Computed values

transition-state theory on optB88-vdW//r2SCAN+rVV10 predicts that the reaction O-[C4H12NSi]* + MoO2Cl2 → O-MoOCl2(O[C4H12NSi])* at a full inhibitor layer of bis(dimethylamino)dimethylsilane (bound by SiMe2(NMe2)2 + H* → SiC4H12N* + C2H7N; 1.7 per nm²) on amorphous HfO2 with 6.7 OH per nm² (1.19 nm² cell, gas at 10 Pa) (remark: not checked against measurements; an unconfirmed saddle; one patch of a glass that a learned potential made; with estimated vibrations) has a log10(k/s⁻¹) from the adsorbed state at 400 °C of -5.0.
transition-state theory on rev-vdW-DF2//r2SCAN+rVV10 gives the reaction Ru(EtCp)2 → C14H17Ru* + H* (by C-H scission; Ru(EtCp)2 = bis(ethylcyclopentadienyl)ruthenium) at a full inhibitor layer of butylsilane (bound by SiH3(nBu) → SiC4H10* + H2; 6.3 per nm²) on Ru (0001), bare (supercell area 1.57 nm², p_gas = 10 Pa) (remark: not checked against measurements; a surface atom is drawn up, over an unknown barrier; from a constrained structure, not a true saddle; the final products' energy is unknown; the reference layer relaxed to a lower form; with estimated vibrations) a log10 of the net rate per site in s⁻¹ at 150 °C, ignoring competing reactions of -71.9, a log10 of the net rate per site in s⁻¹ at 250 °C, ignoring competing reactions of -58.5 and a log10 of the net rate per site in s⁻¹ at 350 °C, ignoring competing reactions of -49.3.
transition-state theory on optB88-vdW//r2SCAN+rVV10 predicts that the reaction O-H* + MoCl5 → O-MoCl4* + HCl on Si₀.₅Ge₀.₅(100) whose mixed Si-Ge dimers bear OH on Si and H on Ge, on alternating sides of the row (supercell area 1.22 nm², p_gas = 10 Pa) (remark: r2SCAN+rVV10 missed its lab check on sticking probabilities; one random arrangement of the alloy) has a log10 of the net rate per site in s⁻¹ at 150 °C, ignoring competing reactions of 4.2, a log10 of the net rate per site in s⁻¹ at 250 °C, ignoring competing reactions of 4.1, a log10 of the net rate per site in s⁻¹ at 350 °C, ignoring competing reactions of 4.1 and a log10 of the net rate per site in s⁻¹ at 450 °C, ignoring competing reactions of 4.1.
transition-state theory on ωB97M-V//r2SCAN+rVV10 gives the reaction O-[C3H9Si]* + HfCl4 → O-HfCl3* + [C3H9Si]Cl at a full inhibitor layer of (dimethylamino)trimethylsilane (bound by SiMe3(NMe2) + H* → SiC3H9* + C2H7N; 2.5 per nm²), less one molecule per cell, on α-cristobalite SiO2(101) with 4.9 single silanols per nm² (1.63 nm² cell, gas at 10 Pa) (remark: not checked against measurements; with estimated vibrations) a log10 of the net rate per site in s⁻¹ at 150 °C, ignoring competing reactions of -11.3, a log10 of the net rate per site in s⁻¹ at 250 °C, ignoring competing reactions of -8.7 and a log10 of the net rate per site in s⁻¹ at 350 °C, ignoring competing reactions of -7.5.
transition-state theory on rev-vdW-DF2//r2SCAN+rVV10 predicts that tetrakis(dimethylamido)hafnium adsorbed on a full inhibitor layer of phenylphosphonic acid (bound by PhPO3H2 → PC6H6O3* + ½ H2; 2.0 per nm²), less one molecule per cell, on W (110), bare (supercell area 1.48 nm², p_gas = 10 Pa) (remark: not checked against measurements; with estimated vibrations) has a lg θ_eq for molecular adsorption at 250 °C, with no reactions considered of -0.2.
rev-vdW-DF2//r2SCAN+rVV10 gives the reaction SiMe2(nOct)(NMe2) → C12H28NSi* + H* (by C-H scission, with the H going to the surface's N; SiMe2(nOct)(NMe2) = (dimethylamino)dimethyl(octyl)silane) on clean TiN (100) facet (simulation cell cross-section 1.78 nm²) (remark: not checked against measurements) an adsorbed-product state energy with respect to the isolated reactants of -0.42 eV.
transition-state theory on rev-vdW-DF2//r2SCAN+rVV10 predicts that the reaction Ru(tmm)(CO)3 → Ru(tmm)(CO)2* + CO* (Ru(tmm)(CO)3 = tricarbonyl(trimethylenemethane)ruthenium) at a full inhibitor layer of (dimethylamino)trimethylsilane (bound by SiMe3(NMe2) → SiC5H14N* + ½ H2; 2.0 per nm²), less one molecule per cell, on Cu (100), bare (supercell area 1.01 nm², p_gas = 10 Pa) (remark: not checked against measurements; the product can fall back, so it assumes a further step that takes 1 s; with estimated vibrations) has a log10 of the net rate per site in s⁻¹ at 150 °C, ignoring competing reactions of 2.1, a log10 of the net rate per site in s⁻¹ at 250 °C, ignoring competing reactions of -0.7 and a log10 of the net rate per site in s⁻¹ at 350 °C, ignoring competing reactions of -2.7.
r2SCAN+rVV10 gives the reaction [C4H9O3P]H* + MoO2Cl2 → [C4H9O3P]MoOCl2(OH)* at a full inhibitor layer of butylphosphonic acid (bound by BuPO3H2 → PC4H10O3* + ½ H2; 5.4 per nm²) on Co (0001), bare (simulation cell cross-section 1.47 nm²) (remark: not checked against measurements; a higher saddle may lie on the way; an unconfirmed saddle) an apparent barrier (transition state vs. separated reactants) of 1.37 eV and a barrier height measured from the adsorbed state of 1.78 eV.
transition-state theory on r2SCAN+rVV10 predicts that MoF6 adsorbed on β-Si₃N₄(0001) with 6.0 Si-H/nm² and 6.0 NH/nm² (supercell area 1.50 nm², p_gas = 10 Pa) (remark: not checked against measurements; includes a rearrangement of the surface; the adsorbed molecule has a nearly broken bond) has a lg θ_eq for molecular adsorption at 250 °C, with no reactions considered of 0.0.
r2SCAN+rVV10 gives the reaction Ru(acac)(CO)2* + H2 → RuH(CO)2* + Hacac on amorphous MoO3 with 4.1 OH per nm² (a model of molybdenum's native oxide), carrying the product of O-H* + Ru(acac)2(CO)2 → O-Ru(acac)(CO)2* + Hacac (1.46 nm² cell) (remark: one patch of a glass that a learned potential made; the precursor's own reaction is doubtful) a d_TS(H–O) of the bond formed in the reaction of 1.74 angstrom, a d_TS(Ru–H) of the bond formed in the reaction of 2.11 angstrom, a transition-state distance of the cleaved H-H bond of 0.77 angstrom, a shorter of the two scissile ruthenium–oxygen bond distances at the transition state of 2.08 angstrom, a longer of the two scissile Ru–O bond lengths in the TS geometry of 2.67 angstrom and a lower limit of the transition-state imaginary frequency of 473 cm⁻¹.
transition-state theory on r2SCAN+rVV10 predicts that H2 adsorbed on wurtzite CoO(0001) with 5.7 bridging OH per nm² (a model of cobalt's native oxide), carrying the product of O-H* + RuCpEt(CO)2 → O-RuEt(CO)2* + CpH (1.40 nm² cell, gas at 10 Pa) (remark: not checked against measurements) has a lg θ_eq for molecular adsorption at 250 °C, with no reactions considered of -7.6.
r2SCAN+rVV10 predicts that RuO4 adsorbed on O-precovered Mo(110) (θ = 0.5 ML, threefold hollows, 2×1 structure) (simulation cell cross-section 1.12 nm²) (remark: a bond of the adsorbed molecule is much longer than in the gas; includes a rearrangement of the surface) has a shortest adsorbate–surface Ru–Mo distance (Ru of the adsorbate, Mo of the surface) of 2.78 angstrom.